Relaxed structures from a DFT study of these cases:
- N on O's site with added H near the interface of amorphous Al2O3 on β-Ga2O3(-201)
- N on O's site near the interface of amorphous Al2O3 on β-Ga2O3(-201)

They can include metastable forms and reference structures, such as a clean host or a free molecule. Learned potentials proposed many of the starting structures, and made any amorphous part.

A periodic cell (Al48Ga60HNO161, charge +2), relaxed in HSE06:
271
Lattice="10.5862 0 0 0.3246 10.5813 0 0 0 25.3893" pbc="T T T"
Al 0.503 9.948 0.021
Ga 6.001 8.705 0.137
Ga 3.71 6.668 0.242
Ga 9.912 2.276 0.342
Ga 7.87 0.17 0.422
Ga 1.725 4.261 0.383
O 3.407 4.867 0.797
O 5.478 6.962 0.773
O 1.026 2.693 1.025
O 0.453 5.539 1.05
O 7.644 9.1 1.017
O 8.424 6.142 1.148
O 4.792 9.98 1.093
O 9.627 0.495 1.154
O 6.685 1.462 1.242
O 3.907 1.931 1.225
O 6.21 4.045 1.168
O 2.627 7.714 1.271
O 10.505 8.518 1.303
O 1.869 10.449 1.299
O 8.786 3.405 1.355
Ga 6.454 5.901 2.027
Ga 4.346 3.783 2.08
Ga 2.085 1.63 2.211
Ga 1.049 7.211 2.23
Ga 8.706 8.049 2.186
Ga 3.222 9.302 2.155
Ga 5.063 0.819 2.42
Ga 7.266 2.922 2.488
Ga 9.36 4.975 2.473
Ga 10.851 10.135 2.614
O 2.756 3.24 3.141
O 4.927 5.342 3.118
O 7.12 7.391 3.135
O 9.886 6.743 3.246
O 3.31 0.414 3.282
O 5.5 2.547 3.323
O 7.657 4.663 3.347
O 2.067 6.06 3.415
O 4.287 8.214 3.4
O 1.485 8.861 3.397
O 9.26 9.486 3.437
O 0.624 1.112 3.457
O 10.509 3.946 3.53
O 6.457 10.28 3.492
O 8.325 1.792 3.585
Ga 3.772 6.529 3.946
Ga 1.643 4.388 4.039
Ga 5.982 8.564 3.999
Ga 7.789 0.131 4.145
Ga 10.006 2.289 4.138
Ga 3.15 0.563 5.136
Ga 9.712 6.925 5.114
Ga 5.335 2.688 5.179
Ga 7.518 4.809 5.196
Ga 1.338 8.998 5.232
O 4.847 1.004 5.7
O 7.029 3.126 5.733
O 9.223 5.249 5.705
O 0.799 7.329 5.729
O 3.019 9.48 5.739
O 3.622 6.651 5.848
O 2.014 1.752 5.95
O 4.179 3.88 5.925
O 1.446 4.529 5.904
O 6.365 6.001 5.929
O 8.563 8.096 5.933
O 5.821 8.751 5.879
O 7.64 0.301 5.982
O 9.827 2.43 5.98
O 10.745 10.205 5.973
Ga 2.622 3.299 6.939
Ga 4.798 5.43 6.913
Ga 1.844 6.278 6.926
Ga 6.999 7.536 6.93
Ga 4.045 8.397 6.919
Ga 0.448 1.181 6.962
Ga 8.049 2.071 6.992
Ga 10.235 4.187 6.963
Ga 9.177 9.633 6.964
Ga 6.201 10.528 6.951
O 5.213 7.174 7.949
O 2.462 7.829 7.942
O 9.247 0.826 7.99
O 6.484 1.496 7.994
O 0.854 2.953 7.97
O 8.668 3.618 7.998
O 3.037 5.074 7.954
O 0.289 5.709 7.988
O 7.395 9.277 7.971
O 4.658 9.942 7.962
O 1.467 0.117 8.203
O 3.649 2.247 8.193
O 5.822 4.377 8.197
O 8.019 6.476 8.196
O 10.191 8.581 8.227
Ga 3.168 0.557 8.721
Ga 1.312 9.013 8.741
Ga 5.33 2.702 8.752
Ga 7.51 4.816 8.77
Ga 9.71 6.895 8.764
Ga 9.106 0.959 9.832
Ga 0.695 3.102 9.814
Ga 2.869 5.217 9.801
Ga 5.076 7.309 9.8
Ga 7.258 9.396 9.819
O 0.2 1.433 10.393
O 2.383 3.547 10.39
O 4.549 5.656 10.404
O 6.756 7.732 10.403
O 8.908 9.891 10.442
O 5.799 0.018 10.633
O 3.019 0.688 10.582
O 5.198 2.831 10.626
O 10.115 4.283 10.611
O 7.382 4.943 10.638
O 9.562 7.045 10.642
O 3.909 8.489 10.587
O 1.144 9.16 10.612
O 7.966 2.107 10.712
O 1.728 6.386 10.658
Ga 1.23 0.344 11.593
Ga 6.346 1.575 11.618
Ga 3.41 2.47 11.609
Ga 8.583 3.722 11.63
Ga 5.567 4.615 11.648
Ga 10.717 5.824 11.639
Ga 2.35 7.941 11.608
Ga 9.976 8.807 11.637
Ga 4.534 10.03 11.569
Ga 7.779 6.685 11.689
O 4.551 1.226 12.632
O 1.864 1.87 12.599
O 6.806 3.394 12.614
O 8.403 8.27 12.62
O 2.753 9.671 12.625
O 10.524 10.403 12.596
O 4.015 4.028 12.661
O 6.204 6.117 12.671
O 0.578 7.614 12.743
O 1.133 4.74 12.829
O 8.987 5.468 12.776
O 5.56 8.967 12.829
O 9.564 2.704 12.922
O 3.346 6.928 12.929
N 7.135 0.719 13.264
Ga 2.803 5.237 13.321
Ga 9.049 1.01 13.368
Ga 0.714 3.047 13.366
Ga 5.061 7.316 13.431
Ga 7.244 9.385 13.438
H 6.819 3.465 13.573
Al 4.623 1.178 14.388
Al 2.735 9.745 14.379
O 6.481 1.273 14.489
Al 0.483 7.709 14.528
Al 8.997 5.538 14.601
O 4.378 10.171 14.901
O 10.654 6.066 15.083
O 2.102 8.259 15.11
O 1.293 0.266 15.156
O 9.124 1.002 15.219
O 0.733 2.907 15.206
O 2.661 5.083 15.162
O 3.6 2.336 15.295
O 7.98 6.844 15.252
O 5.244 7.457 15.275
O 7.247 9.433 15.306
O 8.531 4.009 15.385
O 9.986 8.833 15.374
O 5.616 4.608 15.672
Al 3.921 4.046 15.848
Al 1.887 1.734 15.982
Al 7.33 0.613 16.102
Al 9.642 2.702 16.147
Al 6.451 6.423 16.097
Al 5.509 9.111 16.105
Al 10.573 10.39 16.125
Al 1.208 5.31 16.309
Al 8.502 8.325 16.385
Al 6.996 3.826 16.621
O 7.8 2.237 16.939
Al 2.336 8.329 16.895
O 5.578 0.209 16.965
O 0.077 1.391 17.145
O 10.627 4.217 17.213
O 3.935 9.052 17.222
O 7.301 5.443 17.307
O 1.538 6.793 17.315
O 6.664 7.997 17.313
O 8.685 10.175 17.251
O 3.154 4.135 17.412
O 2.587 1.06 17.531
O 1.052 9.462 17.457
O 9.395 7.285 17.7
Al 4.041 0.112 17.858
O 5.836 3.589 18.183
Al 1.051 0.445 18.311
Al 8.513 5.931 18.442
Al 4.233 4.064 18.735
Al 0.412 7.482 18.682
Al 7.891 0.332 18.874
Al 10.401 4.048 18.925
O 8.624 4.154 19.103
Al 6.679 8.125 19.121
Al 7.086 3.328 19.438
O 6.756 1.594 19.515
O 10.658 5.759 19.527
O 4.339 0.269 19.628
O 2.16 7.819 19.642
O 4.345 5.503 19.719
O 7.594 6.691 19.747
O 4.977 8.207 19.708
O 7.647 9.452 19.717
O 0.654 2.81 19.802
O 9.277 0.629 19.851
O 1.268 0.114 19.961
O 3.711 2.865 19.99
O 10.38 8.56 19.959
Al 3.65 7.065 20.143
Al 5.136 1.731 20.292
Al 2.11 3.033 20.788
Al 4.433 9.544 20.788
Al 0.062 1.221 20.926
O 6.184 3.775 20.918
Al 1.304 9.053 20.884
Al 9.147 9.546 20.931
Al 0.4 5.805 21.287
Al 5.191 5.309 21.355
Al 8.091 6.491 21.452
O 1.789 4.657 21.572
O 4.163 6.805 21.837
O 2.965 9.356 21.788
O 1.676 1.814 21.933
O 9.33 5.214 21.85
O 10.673 10.222 21.934
O 5.426 1.465 22.002
O 0.969 7.294 22.003
O 8.733 8.021 21.976
O 5.615 9.292 22.05
O 6.504 6.26 22.118
O 9.569 2.205 22.198
O 8.201 10.561 22.285
O 4.388 4.29 22.607
Al 6.221 0.032 22.755
Al 5.722 3.085 22.8
Al 8.982 3.713 22.927
Al 5.548 7.65 22.866
Al 2.767 4.765 23.102
Al 9.313 0.649 23.221
O 7.275 3.7 23.501
Al 3.146 9.413 23.587
Al 1.798 1.731 23.674
Al 1.042 7.351 23.741
Al 8.688 8.277 23.732
O 6.97 7.985 24.006
O 3.108 0.539 24.093
O 2.143 3.431 24.09
O 2.289 6.121 24.166
O 9.927 7.024 24.245
O 4.325 8.179 24.185
O 0.29 1.034 24.331
O 1.567 8.941 24.262
O 5.351 2.425 24.422
O 9.838 4.137 24.419
O 9.462 9.735 24.394
O 6.236 10.499 24.491
O 8.314 1.668 24.648
Al 4.541 0.981 25.153
Al 6.891 2.891 25.2
Al 9.632 5.65 25.31

A periodic cell (Al48Ga60HNO161, charge +1, net moment 1 μB), relaxed in HSE06:
271
Lattice="10.5862 0 0 0.3246 10.5813 0 0 0 25.3893" pbc="T T T"
Al 0.454 9.938 0.024
Ga 5.962 8.687 0.111
Ga 3.664 6.664 0.209
Ga 9.867 2.259 0.347
Ga 7.826 0.147 0.42
Ga 1.675 4.241 0.43
O 3.36 4.862 0.821
O 5.434 6.95 0.775
O 7.592 9.084 1.033
O 0.975 2.679 1.083
O 0.384 5.519 1.074
O 4.752 9.957 1.105
O 9.585 0.471 1.177
O 3.872 1.913 1.237
O 6.2 4.018 1.154
O 8.382 6.138 1.166
O 6.643 1.434 1.266
O 2.604 7.69 1.294
O 10.475 8.493 1.321
O 1.835 10.431 1.323
O 8.815 3.384 1.427
Ga 6.444 5.892 2.003
Ga 4.327 3.766 2.072
Ga 2.063 1.608 2.228
Ga 1.026 7.19 2.241
Ga 8.679 8.03 2.18
Ga 3.205 9.281 2.152
Ga 5.056 0.798 2.404
Ga 7.259 2.904 2.468
Ga 9.372 4.949 2.47
Ga 10.832 10.114 2.625
O 4.927 5.316 3.114
O 7.105 7.368 3.146
O 2.751 3.216 3.163
O 3.304 0.395 3.298
O 5.492 2.532 3.327
O 9.88 6.714 3.27
O 7.657 4.643 3.356
O 2.056 6.038 3.439
O 4.271 8.198 3.423
O 1.471 8.834 3.41
O 0.607 1.086 3.488
O 9.242 9.459 3.45
O 6.435 10.268 3.517
O 8.304 1.781 3.617
O 10.503 3.942 3.591
Ga 3.772 6.502 3.936
Ga 5.974 8.544 3.997
Ga 7.778 0.11 4.142
Ga 9.991 2.275 4.145
Ga 1.647 4.362 4.065
Ga 3.186 0.523 5.149
Ga 9.749 6.867 5.134
Ga 5.361 2.655 5.175
Ga 7.545 4.775 5.192
Ga 1.377 8.947 5.241
O 4.88 0.974 5.728
O 7.049 3.098 5.756
O 9.239 5.204 5.763
O 0.833 7.283 5.758
O 3.054 9.441 5.757
O 1.48 4.485 5.94
O 3.66 6.609 5.856
O 5.861 8.719 5.892
O 7.681 0.266 5.994
O 2.053 1.712 5.977
O 9.847 2.396 6.011
O 4.214 3.838 5.951
O 6.408 5.964 5.957
O 8.611 8.052 5.955
O 10.795 10.159 5.988
Ga 4.832 5.397 6.918
Ga 7.041 7.508 6.939
Ga 4.093 8.357 6.929
Ga 0.504 1.127 6.973
Ga 8.088 2.022 6.97
Ga 2.662 3.259 6.965
Ga 10.269 4.138 7.005
Ga 1.887 6.228 6.95
Ga 9.233 9.58 6.966
Ga 6.245 10.492 6.968
O 2.523 7.775 7.949
O 9.322 0.765 7.994
O 6.543 1.468 8.01
O 0.887 2.905 8.007
O 3.089 5.029 7.983
O 0.327 5.662 8.01
O 5.272 7.14 7.968
O 7.459 9.254 7.991
O 4.707 9.901 7.973
O 8.667 3.55 8.075
O 1.529 0.062 8.233
O 3.691 2.196 8.215
O 5.858 4.347 8.209
O 8.081 6.467 8.216
O 10.257 8.551 8.259
Ga 5.366 2.666 8.749
Ga 3.23 0.503 8.765
Ga 7.529 4.835 8.771
Ga 9.778 6.864 8.801
Ga 1.394 8.948 8.775
H 8.016 2.598 9.646
Ga 9.351 0.767 9.824
Ga 2.988 5.161 9.848
Ga 5.17 7.263 9.829
Ga 7.332 9.376 9.844
Ga 0.795 3.056 9.865
O 0.361 1.353 10.423
O 2.5 3.479 10.4
O 4.681 5.595 10.418
O 6.861 7.695 10.412
O 8.148 2.12 10.482
O 9.003 9.816 10.5
O 5.843 -0.001 10.594
O 3.134 0.638 10.63
O 5.339 2.776 10.631
O 4.004 8.438 10.611
O 1.258 9.085 10.638
O 10.231 4.247 10.656
O 7.488 4.878 10.656
O 1.841 6.346 10.663
O 9.673 6.99 10.672
Ga 4.641 9.963 11.62
Ga 1.391 0.27 11.652
Ga 6.376 1.532 11.68
Ga 3.514 2.425 11.665
Ga 5.708 4.551 11.691
Ga 0.292 5.78 11.687
Ga 7.889 6.66 11.704
Ga 2.47 7.87 11.668
Ga 10.107 8.716 11.708
Ga 8.708 3.763 11.762
O 1.992 1.819 12.642
O 4.145 3.965 12.639
O 10.739 10.284 12.629
O 4.707 1.188 12.716
O 6.971 3.304 12.705
O 6.334 6.074 12.685
O 8.532 8.169 12.679
O 2.891 9.602 12.674
N 7.541 0.478 12.777
O 9.746 2.58 12.803
O 9.127 5.43 12.783
O 0.696 7.531 12.8
O 5.69 8.902 12.823
O 1.32 4.686 12.853
O 3.478 6.842 12.947
Ga 9.273 0.906 13.371
Ga 0.841 3.015 13.403
Ga 7.367 9.35 13.43
Ga 2.988 5.15 13.464
Ga 5.171 7.271 13.472
Al 4.673 1.196 14.531
Al 6.916 3.369 14.529
Al 2.803 9.725 14.45
Al 9.156 5.504 14.618
Al 0.574 7.644 14.628
O 6.344 1.713 14.911
O 4.464 10.137 14.925
O 8.573 3.872 15.041
O 1.311 0.248 15.143
O 0.206 5.973 15.118
O 9.111 0.983 15.195
O 0.751 2.909 15.22
O 5.693 4.505 15.203
O 2.174 8.236 15.173
O 2.899 5.035 15.266
O 8.024 6.675 15.321
O 5.357 7.363 15.311
O 7.276 9.484 15.265
O 3.548 2.3 15.367
O 9.994 8.758 15.414
Al 6.449 6.057 15.918
Al 1.864 1.709 16.018
Al 7.313 0.677 16.129
Al 4.072 3.89 16.115
Al 9.654 2.733 16.214
Al 5.574 9.05 16.173
Al 10.511 10.357 16.191
Al 8.463 8.296 16.443
Al 1.377 5.157 16.46
O 5.636 0.151 17.028
O 7.954 2.288 17.011
Al 2.345 8.318 16.987
O 0.116 1.379 17.126
O 10.492 4.172 17.182
O 8.719 10.22 17.249
O 1.504 6.788 17.345
O 6.754 8.094 17.347
O 3.96 9.053 17.252
O 2.667 4.18 17.432
O 6.934 5.251 17.393
O 2.609 1.035 17.549
O 1.048 9.472 17.454
O 5.1 3.521 17.668
O 9.31 7.19 17.71
Al 4.099 0.143 17.912
Al 6.979 3.403 18.081
Al 1.083 0.437 18.296
Al 8.211 5.939 18.368
Al 3.818 4.114 18.736
Al 0.328 7.408 18.702
Al 7.788 0.512 18.847
Al 10.219 4.097 18.916
O 8.467 4.244 18.966
Al 6.625 8.256 19.125
O 6.632 1.904 19.151
O 10.695 5.737 19.558
O 2.106 7.903 19.614
O 4.377 0.434 19.659
O 4.169 5.559 19.671
O 7.479 6.791 19.726
O 4.92 8.333 19.713
O 7.544 9.614 19.719
O 9.137 0.674 19.907
O 0.46 2.864 19.856
O 10.305 8.578 19.924
O 1.161 0.171 19.961
O 3.482 2.928 19.998
Al 3.604 7.172 20.126
Al 5.221 2.059 20.275
Al 1.934 3.058 20.819
Al 1.231 9.1 20.844
Al 4.412 9.707 20.793
Al 10.522 1.267 20.914
Al 9.062 9.589 20.879
O 5.805 3.71 20.965
Al 5.024 5.291 21.344
Al 0.317 5.807 21.308
Al 7.982 6.483 21.402
O 1.658 4.648 21.666
O 9.233 5.224 21.84
O 4.086 6.854 21.806
O 2.911 9.417 21.761
O 8.647 8.017 21.923
O 10.598 10.229 21.926
O 5.408 1.464 21.969
O 1.558 1.82 21.957
O 0.903 7.308 21.999
O 6.401 6.233 22.078
O 5.534 9.313 22.085
O 9.486 2.199 22.246
O 8.141 10.522 22.337
Al 6.154 0.058 22.751
Al 5.599 3.124 22.756
O 4.28 4.396 22.761
Al 5.477 7.639 22.823
Al 8.88 3.725 22.905
Al 9.258 0.637 23.219
Al 2.64 4.754 23.165
O 7.181 3.688 23.489
Al 3.096 9.405 23.552
Al 1.724 1.717 23.678
Al 0.97 7.366 23.73
Al 8.619 8.299 23.666
O 6.911 7.968 23.986
O 3.04 0.527 24.1
O 2.045 3.406 24.148
O 2.185 6.126 24.215
O 9.857 7.043 24.24
O 4.258 8.154 24.186
O 1.521 8.945 24.265
O 0.228 1.025 24.365
O 5.259 2.41 24.403
O 9.732 4.145 24.42
O 9.409 9.725 24.412
O 6.181 10.494 24.504
O 8.25 1.67 24.687
Al 4.474 0.969 25.139
Al 6.805 2.871 25.139
Al 9.572 5.662 25.296

A periodic cell (Al48Ga60HNO161, charge +1, net moment 1 μB), relaxed in HSE06:
271
Lattice="10.5862 0 0 0.3246 10.5813 0 0 0 25.3893" pbc="T T T"
Al 0.513 9.912 0.018
Ga 6.014 8.663 0.095
Ga 3.723 6.645 0.229
Ga 9.922 2.247 0.332
Ga 7.882 0.13 0.425
Ga 1.749 4.233 0.37
O 3.427 4.842 0.801
O 5.492 6.934 0.77
O 1.041 2.668 1.016
O 0.464 5.505 1.035
O 7.647 9.059 1.002
O 8.438 6.113 1.148
O 4.801 9.951 1.086
O 9.639 0.462 1.153
O 3.909 1.896 1.241
O 6.229 4.013 1.172
O 6.699 1.425 1.258
O 2.646 7.686 1.276
O 10.521 8.489 1.305
O 1.882 10.422 1.304
O 8.805 3.372 1.364
Ga 6.471 5.88 2.029
Ga 4.36 3.76 2.089
Ga 2.1 1.608 2.211
Ga 1.066 7.187 2.234
Ga 8.721 8.022 2.179
Ga 3.237 9.277 2.16
Ga 5.079 0.796 2.432
Ga 7.285 2.899 2.5
Ga 9.381 4.949 2.472
Ga 10.869 10.113 2.614
O 2.771 3.219 3.147
O 4.945 5.321 3.122
O 7.139 7.368 3.139
O 9.907 6.721 3.245
O 3.328 0.389 3.292
O 5.516 2.529 3.33
O 7.676 4.645 3.351
O 2.087 6.038 3.418
O 4.309 8.191 3.404
O 1.503 8.841 3.401
O 9.274 9.463 3.433
O 0.64 1.092 3.456
O 10.531 3.924 3.532
O 6.479 10.256 3.494
O 8.348 1.768 3.592
Ga 3.791 6.509 3.955
Ga 6.003 8.542 4.01
Ga 10.027 2.269 4.15
Ga 1.662 4.368 4.051
Ga 7.81 0.108 4.154
Ga 3.174 0.555 5.149
Ga 9.737 6.92 5.118
Ga 5.359 2.682 5.191
Ga 7.543 4.805 5.204
Ga 1.364 8.99 5.241
O 4.876 0.992 5.697
O 7.057 3.116 5.727
O 9.251 5.242 5.698
O 0.828 7.319 5.727
O 3.048 9.468 5.738
O 4.205 3.875 5.937
O 1.473 4.52 5.914
O 6.391 5.999 5.938
O 3.648 6.641 5.856
O 8.593 8.092 5.944
O 5.85 8.743 5.887
O 7.671 0.292 5.988
O 2.041 1.748 5.958
O 9.858 2.423 5.988
O 10.779 10.201 5.983
Ga 4.824 5.428 6.932
Ga 1.871 6.277 6.939
Ga 4.071 8.397 6.934
Ga 0.482 1.177 6.986
Ga 8.079 2.071 7.001
Ga 2.649 3.293 6.961
Ga 10.263 4.187 6.972
Ga 7.027 7.535 6.95
Ga 9.208 9.632 6.982
Ga 6.228 10.527 6.963
O 2.486 7.832 7.944
O 9.284 0.825 7.997
O 6.506 1.502 7.982
O 0.885 2.954 7.986
O 8.691 3.631 7.98
O 3.064 5.074 7.969
O 0.312 5.716 7.984
O 5.239 7.178 7.964
O 7.427 9.282 7.986
O 4.681 9.944 7.964
O 1.515 0.116 8.225
O 3.683 2.237 8.202
O 5.855 4.374 8.2
O 8.049 6.474 8.205
O 10.228 8.584 8.237
Ga 3.212 0.555 8.771
Ga 5.36 2.703 8.77
Ga 7.539 4.812 8.79
Ga 9.739 6.9 8.78
Ga 1.346 9.016 8.768
Ga 9.142 0.987 9.846
Ga 0.739 3.114 9.842
Ga 2.905 5.229 9.827
Ga 5.101 7.337 9.826
Ga 7.278 9.43 9.842
O 0.244 1.439 10.408
O 2.429 3.553 10.405
O 4.588 5.674 10.412
O 6.787 7.76 10.416
O 8.939 9.918 10.464
O 5.774 0.058 10.579
O 3.067 0.721 10.633
O 7.981 2.199 10.58
O 5.219 2.854 10.634
O 10.146 4.315 10.589
O 9.593 7.068 10.647
O 3.936 8.528 10.6
O 1.182 9.178 10.631
O 7.401 4.966 10.652
O 1.761 6.412 10.659
Ga 1.28 0.371 11.635
Ga 6.402 1.597 11.581
Ga 8.623 3.729 11.62
Ga 10.742 5.851 11.647
Ga 2.38 7.973 11.629
Ga 4.573 10.065 11.631
Ga 3.468 2.489 11.668
Ga 5.602 4.632 11.678
Ga 7.807 6.697 11.7
Ga 10.006 8.83 11.676
O 1.908 1.905 12.634
O 6.858 3.358 12.6
O 10.631 10.39 12.647
O 4.678 1.297 12.741
O 4.042 4.069 12.671
O 6.227 6.141 12.684
O 8.444 8.242 12.656
O 2.812 9.71 12.664
O 1.163 4.756 12.805
O 9.005 5.469 12.765
O 0.603 7.621 12.761
O 5.593 8.993 12.843
N 7.424 0.551 12.857
O 9.63 2.691 12.868
O 3.378 6.958 12.919
Ga 2.818 5.279 13.317
Ga 9.151 1.014 13.409
Ga 0.744 3.084 13.399
Ga 5.081 7.346 13.445
Ga 7.284 9.405 13.437
H 6.875 3.295 13.564
Al 2.74 9.85 14.428
Al 4.653 1.397 14.549
Al 8.954 5.551 14.593
Al 0.467 7.741 14.557
O 4.384 10.327 14.966
O 2.594 5.187 15.139
O 10.603 6.09 15.095
O 2.079 8.34 15.123
O 1.225 0.337 15.155
O 6.209 1.979 15.244
O 0.663 2.993 15.234
O 9.017 1.097 15.266
O 3.416 2.453 15.312
O 8.432 3.987 15.278
O 7.917 6.85 15.259
O 5.22 7.538 15.279
O 7.182 9.589 15.286
O 9.928 8.864 15.387
O 5.448 4.751 15.548
Al 3.803 4.129 15.861
Al 1.797 1.793 16.024
Al 6.36 6.384 16.068
Al 5.467 9.18 16.121
Al 7.21 0.738 16.191
Al 9.585 2.815 16.218
Al 10.477 10.445 16.169
Al 6.763 3.625 16.264
Al 1.183 5.314 16.339
Al 8.443 8.327 16.388
Al 2.273 8.385 16.917
O 5.588 0.12 17.137
O 0.065 1.454 17.158
O 7.886 2.43 17.201
O 10.518 4.261 17.224
O 7.131 5.273 17.233
O 3.877 9.092 17.243
O 1.461 6.845 17.302
O 6.673 7.981 17.296
O 8.659 10.233 17.252
O 2.931 4.263 17.393
O 0.993 9.53 17.446
O 2.564 1.097 17.554
O 9.317 7.225 17.699
Al 4.013 0.142 17.936
O 5.553 3.395 17.909
Al 1.031 0.48 18.313
Al 8.322 5.878 18.327
Al 4.095 4.052 18.664
Al 0.348 7.404 18.694
Al 7.872 0.291 18.9
Al 7.072 3.215 18.924
Al 10.325 4.081 18.949
O 8.567 4.231 19.119
Al 6.648 8.137 19.098
O 6.743 1.551 19.425
O 4.32 5.527 19.601
O 10.745 5.734 19.559
O 2.159 7.835 19.628
O 4.323 0.368 19.694
O 7.514 6.674 19.692
O 4.956 8.258 19.695
O 7.647 9.411 19.735
O 0.564 2.808 19.818
O 9.257 0.571 19.881
O 1.247 0.112 19.959
O 3.6 2.9 19.955
O 10.372 8.524 19.951
Al 3.654 7.08 20.103
Al 5.194 1.911 20.282
O 6.058 3.683 20.574
Al 2.042 3.019 20.775
Al 4.431 9.601 20.786
Al 10.617 1.194 20.929
Al 1.308 9.036 20.852
Al 9.146 9.498 20.923
Al 5.2 5.216 21.207
Al 0.408 5.781 21.307
Al 8.076 6.426 21.373
O 1.772 4.625 21.602
O 9.329 5.175 21.838
O 4.172 6.739 21.783
O 2.963 9.344 21.781
O 1.643 1.796 21.932
O 8.724 7.95 21.939
O 10.672 10.177 21.94
O 5.46 1.474 21.998
O 0.98 7.272 22.01
O 6.497 6.161 22.052
O 5.598 9.264 22.052
O 9.551 2.153 22.215
O 8.2 10.486 22.306
O 4.412 4.241 22.545
Al 6.214 0.005 22.734
Al 5.545 7.577 22.805
Al 5.675 3.028 22.871
Al 8.961 3.676 22.898
Al 2.797 4.737 23.078
Al 9.315 0.597 23.218
O 7.248 3.642 23.469
Al 3.156 9.374 23.569
Al 1.8 1.702 23.665
Al 1.055 7.319 23.741
Al 8.688 8.235 23.688
O 6.969 7.92 23.968
O 3.109 0.503 24.089
O 2.182 3.399 24.085
O 2.309 6.084 24.163
O 9.936 6.992 24.237
O 4.33 8.122 24.162
O 0.294 1.001 24.335
O 1.585 8.906 24.271
O 9.808 4.098 24.407
O 9.469 9.686 24.395
O 5.332 2.387 24.476
O 6.23 10.462 24.478
O 8.308 1.631 24.66
Al 4.53 0.918 25.173
Al 6.899 2.84 25.217
Al 9.637 5.616 25.298
